{"compound": "MgTi₄InN₂(112̄0) surface", "space_group": "#187", "system": "7.6 Å film", "method": "DFT (LDA)", "remark": "doubtful: it includes the strain energy of another functional's geometry", "surface energy [J/m²]": 2.3}
{"compound": "CaRh2GaSi", "space_group": "I4mm", "system": "(100) surface, 8.2 Å film", "method": "DFT-r2SCAN", "surface energy [J/m²]": 1.7}
{"compound": "RuPdGa₂(110) surface", "space_group": "#225", "system": "6.4 Å film", "method": "PET-OMat-S (machine-learned potential)", "surface energy [J/m²]": 1.1}
{"compound": "CaTi₂WO₈(110) surface", "space_group": "#12", "system": "14.1 Å film", "method": "DFT (LDA)", "remark": "doubtful: it includes the strain energy of another functional's geometry", "surface energy [J/m²]": 1.1}
{"compound": "Cd2HgTe3", "space_group": "Cmc21", "system": "(110) surface, 13.8 Å film", "method": "DFT (LDA)", "remark": "doubtful: it includes the strain energy of another functional's geometry", "surface energy [J/m²]": 0.3}
{"compound": "YZrPSe(112̄0) surface", "space_group": "#160", "system": "7.5 Å film", "method": "DFT-PBEsol", "surface energy [J/m²]": 1.4}
{"compound": "Cd₄ZnS₄Te(100) surface", "space_group": "#44", "system": "8.3 Å film", "method": "DFT-r2SCAN", "surface energy [J/m²]": 0.4}
{"compound": "Pt₈Sn(001) surface", "space_group": "#139", "system": "7.9 Å film", "method": "DFT-PBEsol", "surface energy [J/m²]": 2.0}
{"compound": "AuSn₂Sb(101̄0) surface", "space_group": "#166", "system": "7.3 Å film", "method": "DFT-PBEsol", "surface energy [J/m²]": 0.4}
{"compound": "SrTaF7", "space_group": "P21/m", "system": "(010) surface, 3.6 Å film", "method": "HSE12s", "remark": "doubtful: it includes the strain energy of another functional's geometry", "surface energy [J/m²]": 0.3}
{"compound": "InSn", "space_group": "P-6m2", "system": "(11-20) surface, 9.7 Å film", "method": "optPBE-vdW", "remark": "doubtful: it includes the strain energy of another functional's geometry", "surface energy [J/m²]": 0.4}
{"compound": "Au₂Ga₂Sb(0001) surface", "space_group": "#194", "system": "12.8 Å film", "method": "DFT-r2SCAN", "surface energy [J/m²]": 0.7}
{"compound": "Zr₂TiAl₃(101̄0) surface", "space_group": "#194", "system": "9.3 Å film", "method": "EAM (force field)", "surface energy [J/m²]": 1.2}
{"compound": "CoPS(110) surface", "space_group": "#14", "system": "11.3 Å film", "method": "vdW-DF3-opt1", "remark": "doubtful: it includes the strain energy of another functional's geometry", "surface energy [J/m²]": 2.0}
{"compound": "Y₃Ru₂Au(110) surface", "space_group": "#123", "system": "12.0 Å film", "method": "DFT-r2SCAN", "surface energy [J/m²]": 1.5}
{"compound": "WSi₂C₃(010) surface", "space_group": "#44", "system": "19.1 Å film", "method": "DFT-r2SCAN", "surface energy [J/m²]": 1.4}
{"compound": "RbAg₃Te₂(110) surface", "space_group": "#12", "system": "13.0 Å film", "method": "DFT-PBEsol", "surface energy [J/m²]": 0.3}
{"compound": "Pb3TeO4I2", "space_group": "Amm2", "system": "(010) surface, 5.7 Å film", "method": "DFT-PBEsol", "surface energy [J/m²]": 0.4}
{"compound": "MgSnPAs(010) surface", "space_group": "#9", "system": "8.5 Å film", "method": "optPBE-vdW", "remark": "doubtful: it includes the strain energy of another functional's geometry", "surface energy [J/m²]": 0.7}
{"compound": "Ga2Al2N3P", "space_group": "R3m", "system": "(11-20) surface, 8.2 Å film", "method": "DFT-r2SCAN", "surface energy [J/m²]": 1.0}
{"compound": "V₃PtN(100) surface", "space_group": "#12", "system": "13.2 Å film", "method": "PET-OMat-S (machine-learned potential)", "surface energy [J/m²]": 2.5}
{"compound": "Cu₂InAlTe₄(100) surface", "space_group": "#82", "system": "9.1 Å film", "method": "PET-OMat-S (machine-learned potential)", "surface energy [J/m²]": 0.5}
{"compound": "RbNbCl₆(112̄0) surface", "space_group": "#166", "system": "19.2 Å film", "method": "DFT-r2SCAN", "surface energy [J/m²]": 0.0}
{"compound": "SrNiAgGe", "space_group": "P4/nmm", "system": "(100) surface, 4.0 Å film", "method": "DFT-r2SCAN", "remark": "doubtful: it includes the strain energy of another functional's geometry", "surface energy [J/m²]": 0.9}
{"compound": "Ca₄IrPt(001) surface", "space_group": "#15", "system": "5.2 Å film", "method": "SevenNet-l3i5 (machine-learned potential)", "surface energy [J/m²]": 0.2}
{"compound": "Si₂CSn(100) surface", "space_group": "#42", "system": "9.2 Å film", "method": "vdW-DF2", "remark": "doubtful: it includes the strain energy of another functional's geometry", "surface energy [J/m²]": 0.8}
{"compound": "Co₂V₂O₇(010) surface", "space_group": "#12", "system": "12.7 Å film", "method": "DFT-HSE06", "surface energy [J/m²]": 0.5}
{"compound": "PdTl₂Br₂Cl₄(100) surface", "space_group": "#139", "system": "13.9 Å film", "method": "DFT-r2SCAN", "surface energy [J/m²]": 0.1}
{"compound": "TlTaF₆(112̄0) surface", "space_group": "#166", "system": "7.8 Å film", "method": "DFT-HSE06", "remark": "doubtful: it includes the strain energy of another functional's geometry", "surface energy [J/m²]": 0.0}
{"compound": "W₂Co₃Ni₃(101̄0) surface", "space_group": "#155", "system": "9.7 Å film", "method": "DFT-r2SCAN", "remark": "doubtful: the cells may be in different spin or electronic states, so their differences needn't come from the stated change", "surface energy [J/m²]": 2.9}
{"compound": "Zr₂PdAl(110) surface", "space_group": "#123", "system": "8.5 Å film", "method": "HSE12s", "remark": "doubtful: it includes the strain energy of another functional's geometry", "surface energy [J/m²]": 1.7}
{"compound": "Sr₃In₄Ge₂(110) surface", "space_group": "#12", "system": "17.2 Å film", "method": "PET-OMat-S (machine-learned potential)", "surface energy [J/m²]": 0.6}